| crystal | case | theory | remark | domain wall width w_shear (FK model) [nm] |
|---|---|---|---|---|
| P-stacked bilayer of GaSe-type AlS on the sliding path AbbA/BccB → AbbA/CaaC | anion positions in capital letters, lowest atomic plane first | optB86b-vdW | the same calculation in r2SCAN+rVV10 missed its lab check | 4.44 |
| a bilayer of GaSe-type In2SeTe (Se-In-In-Te from the bottom) on GaSe-type In2SeTe (Te-In-In-Se from the bottom) sliding from AbbA BccB to AbbA CaaC stacking | sites lettered from the bottom, anions in capitals | LDA | the same calculation in r2SCAN+rVV10 missed its lab check | 2.87 |
| parallel GaS homobilayer undergoing a sliding-induced stacking transition from AbbA BccB to AbbA CaaC | ε_biaxial = +4%, registry given bottom first, anions in caps | optB86b-vdW | the same calculation in r2SCAN+rVV10 missed its lab check | 3.71 |
| bilayer of WSiGeN4 (N-Ge-N-W-N-Si-N from the bottom) on WSiGeN4 (N-Si-N-W-N-Ge-N from the bottom) sliding from AbBcBbA BcCaCcB to AbBcBbA CaAbAaC stacking | anion positions in capital letters, lowest atomic plane first | r²SCAN+rVV10 | this method missed its lab check | 6.50 |